We ran HSE06 on r2SCAN geometries on an O atom (bonded to 3 In and 1 Ga; 3.90 Å from the defect) at interstitial H (charge -1; as H on metal; nearest metals Ga at 1.5 Å, Ga at 3.0 Å, In at 3.0 Å, Ga at 3.1 Å and Ga at 3.2 Å) in amorphous indium gallium oxide with an atomic In:Ga ratio of 3:1 (remark: such values missed their lab check; a learned potential made the glass; usually not the lowest form at this charge) and found that its oxygen-17 quadrupolar coupling C_Q is 1.84 MHz.

We ran r²SCAN on an O atom (bonded to 2 In, 1 Ga and 1 Zn; 3.47 Å from the defect) at an O vacancy (charge 0; the missing O was bonded to 2 In and 1 Zn; nearest metals Zn at 1.7 Å, In at 1.8 Å, In at 2.2 Å, Zn at 2.7 Å and Zn at 3.1 Å) in am-InGaZnO4 (remark: such values missed their lab check; a learned potential made the glass) and found that its oxygen-17 quadrupolar coupling C_Q is -2.96 MHz and its EFG tensor asymmetry is 0.37.

When an O atom (bonded to 3 Ga; 3.14 Å from the defect) at an O vacancy (charge +2; the missing O was bonded to 3 Ga; nearest metals Ga at 1.9 Å, Ga at 2.1 Å, Ga at 2.3 Å, Ga at 3.0 Å and Ga at 3.1 Å) in amorphous Ga2O3 is calculated with LAK on r2SCAN geometries (remark: such values missed their lab check; a learned potential made the glass; includes a lasting rearrangement of the glass), the oxygen-17 quadrupolar coupling C_Q is 6.13 MHz.

When an O atom (bonded to 1 Ga and 3 Zn; 3.96 Å from the defect) at interstitial H (charge +1; as a hydroxyl; nearest metals Ga at 2.3 Å, Zn at 2.4 Å, Zn at 2.5 Å, Zn at 2.6 Å and In at 3.1 Å) in amorphous In-Ga-Zn oxide (In:Ga:Zn = 1:1:2) is calculated with HSE06 on r2SCAN geometries (remark: such values missed their lab check; a learned potential made the glass), the oxygen-17 quadrupolar coupling C_Q is 1.17 MHz.

When an O atom (bonded to 1 In, 1 Ga and 1 Zn; 3.72 Å from the defect) at an O vacancy (charge 0; the missing O was bonded to 2 In and 2 Zn; nearest metals In at 1.7 Å, Zn at 2.1 Å, In at 2.2 Å, Zn at 2.6 Å and Ga at 3.2 Å) in amorphous multicomponent oxide with In, Ga and Zn cations in a mole ratio of 3:1:1 is calculated with HSE06 on r2SCAN geometries (remark: such values missed their lab check; a learned potential made the glass), the oxygen-17 quadrupolar coupling C_Q is -2.86 MHz.

When an O atom (bonded to 1 In and 2 Ga; 3.81 Å from the defect) at interstitial H (charge -1; as H on metal; nearest metals Ga at 1.5 Å, Ga at 2.6 Å, Ga at 2.9 Å, In at 2.9 Å and In at 3.3 Å) in amorphous indium gallium oxide with an atomic In:Ga ratio of 2:1 is calculated with r²SCAN (remark: such values missed their lab check; a learned potential made the glass; usually not the lowest form at this charge; includes a lasting rearrangement of the glass), the oxygen-17 quadrupolar coupling C_Q is 5.67 MHz and the EFG tensor asymmetry is 0.83.

We ran HSE06 on r2SCAN geometries on an O atom (bonded to 3 Ga; 2.54 Å from the defect) at an O vacancy holding one H (charge -1; as H on metal; the missing O was bonded to 2 Ga and 1 Zn; nearest metals Ga at 1.2 Å, Ga at 1.8 Å, Zn at 2.5 Å, Ga at 3.3 Å and Ga at 3.3 Å) in amorphous gallium zinc oxide with an atomic Ga:Zn ratio of 5:1 (remark: such values missed their lab check; a learned potential made the glass; metals trap two of the electrons, and in HSE06 such forms are almost never as stable as charge +1) and found that its oxygen-17 quadrupolar coupling C_Q is 5.95 MHz.

When an O atom (bonded to 1 In and 2 Ga at 1.91 to 2.13 Å) in amorphous multicomponent oxide with In, Ga and Zn cations in a mole ratio of 2:3:1 (defect-free quenched configuration #1) is calculated with HSE06 on r2SCAN geometries (remark: such values missed their lab check; a learned potential made the glass), the oxygen-17 quadrupolar coupling C_Q is 5.63 MHz.

When an O atom (bonded to 1 In and 3 Zn at 1.94 to 2.15 Å) in amorphous indium zinc oxide with an atomic In:Zn ratio of 1:3 (defect-free quenched configuration #4) is calculated with HSE06 on r2SCAN geometries (remark: such values missed their lab check; a learned potential made the glass), the oxygen-17 quadrupolar coupling C_Q is -2.64 MHz.

When an O atom (bonded to 2 Ga and 1 Zn at 1.93 to 2.02 Å) in amorphous In-Ga-Zn oxide (In:Ga:Zn = 4:1:1) (defect-free, quenched sample 1) is calculated with LAK on r2SCAN geometries (remark: such values missed their lab check; a learned potential made the glass), the oxygen-17 quadrupolar coupling C_Q is 3.46 MHz.

We ran HSE06 on r2SCAN geometries on an O atom (of a hydroxyl; neighbours Zn at 2.05 Å (which has 4 O), In at 2.21 Å (5 O), Zn at 2.21 Å (5 O); H at 0.986 Å; 0.99 Å from the defect) at interstitial H (charge -1; as a hydroxyl; nearest metals Zn at 2.5 Å, In at 2.7 Å, In at 2.8 Å, Ga at 2.9 Å and Zn at 2.9 Å) in amorphous multicomponent oxide with In, Ga and Zn cations in a mole ratio of 2:2:1 (remark: such values missed their lab check; a learned potential made the glass; it may ionize in a larger cell; metals trap two of the electrons, and in HSE06 such forms are almost never as stable as charge +1; includes a lasting rearrangement of the glass) and found that its oxygen-17 quadrupolar coupling C_Q is -5.51 MHz and its EFG tensor asymmetry is 0.73.

When an O atom (bonded to 2 Ga and 2 Zn at 1.90 to 2.12 Å) in amorphous In-Ga-Zn oxide (In:Ga:Zn = 1:3:6) (defect-free, quenched sample 4) is calculated with LAK on r2SCAN geometries (remark: such values missed their lab check; a learned potential made the glass; the sign means little, as η is near 1), the oxygen-17 quadrupolar coupling C_Q is 2.09 MHz.

When an O atom (bonded to 2 In and 2 Zn at 1.96 to 2.18 Å) in amorphous In-Ga-Zn oxide (In:Ga:Zn = 2:1:1) (defect-free, quenched sample 4) is calculated with r2SCAN with semicore states (remark: such values missed their lab check; a learned potential made the glass), the oxygen-17 quadrupolar coupling C_Q is 1.71 MHz.

When an O atom (bonded to 1 In and 3 Zn at 1.90 to 2.12 Å) in amorphous indium zinc oxide with an atomic In:Zn ratio of 1:5 (defect-free quenched configuration #2) is calculated with LAK on r2SCAN geometries (remark: such values missed their lab check; a learned potential made the glass; the sign means little, as η is near 1), the oxygen-17 quadrupolar coupling C_Q is -2.37 MHz.

When an O atom (bonded to 1 In and 2 Zn; 3.79 Å from the defect) at an O vacancy (charge +2; the missing O was bonded to 1 In, 1 Ga and 1 Zn; nearest metals Zn at 2.1 Å, Ga at 2.4 Å, In at 2.5 Å, In at 3.0 Å and Zn at 3.0 Å) in amorphous multicomponent oxide with In, Ga and Zn cations in a mole ratio of 4:2:3 is calculated with HSE06 on r2SCAN geometries (remark: such values missed their lab check; a learned potential made the glass), the oxygen-17 quadrupolar coupling C_Q is -3.97 MHz.

When an O atom (bonded to 1 In and 2 Ga; 2.65 Å from the defect) at an O vacancy holding two H (charge 0; as two H on metals; the missing O was bonded to 2 Ga and 1 Zn; nearest metals Ga at 1.7 Å, Zn at 2.0 Å, Ga at 2.0 Å, Ga at 3.1 Å and In at 3.4 Å) in amorphous multicomponent oxide with In, Ga and Zn cations in a mole ratio of 1:3:2 is calculated with HSE06 on r2SCAN geometries (remark: such values missed their lab check; a learned potential made the glass), the oxygen-17 quadrupolar coupling C_Q is 5.58 MHz.

We ran LAK on r2SCAN geometries on an O atom (bonded to 3 In and 1 Ga at 1.83 to 2.29 Å) in amorphous indium gallium oxide with an atomic In:Ga ratio of 1:2 (defect-free quenched configuration #2) (remark: such values missed their lab check; a learned potential made the glass) and found that its oxygen-17 quadrupolar coupling C_Q is -2.24 MHz.

When an O atom (bonded to 1 In, 1 Ga and 1 Zn; 3.16 Å from the defect) at interstitial H (charge -1; as a hydroxyl; nearest metals Ga at 2.5 Å, Ga at 2.6 Å, Zn at 2.6 Å, In at 2.8 Å and Ga at 2.8 Å) in amorphous multicomponent oxide with In, Ga and Zn cations in a mole ratio of 1:2:1 is calculated with HSE06 on r2SCAN geometries (remark: such values missed their lab check; a learned potential made the glass; it may ionize in a larger cell; metals trap two of the electrons, and in HSE06 such forms are almost never as stable as charge +1; the sign means little, as η is near 1), the oxygen-17 quadrupolar coupling C_Q is 4.35 MHz.

We ran LAK on r2SCAN geometries on an O atom (bonded to 2 In and 2 Zn; 3.61 Å from the defect) at interstitial H (charge +1; as a hydroxyl; nearest metals Zn at 2.2 Å, Zn at 2.3 Å, In at 2.4 Å, Zn at 2.8 Å and In at 2.9 Å) in amorphous indium zinc oxide with an atomic In:Zn ratio of 1:1 (remark: such values missed their lab check; a learned potential made the glass; the sign means little, as η is near 1) and found that its oxygen-17 quadrupolar coupling C_Q is -1.36 MHz.

We ran LAK on r2SCAN geometries on an O atom (bonded to 1 In and 2 Ga; 3.75 Å from the defect) at an O vacancy holding one H (charge -1; as H on metal; the missing O was bonded to 4 In; nearest metals In at 2.1 Å, In at 2.3 Å, In at 2.3 Å, In at 2.6 Å and Ga at 3.1 Å) in amorphous In-Ga oxide (In:Ga = 1:1) (remark: such values missed their lab check; a learned potential made the glass; it may ionize in a larger cell; metals trap two of the electrons, and in HSE06 such forms are almost never as stable as charge +1) and found that its oxygen-17 quadrupolar coupling C_Q is 4.82 MHz.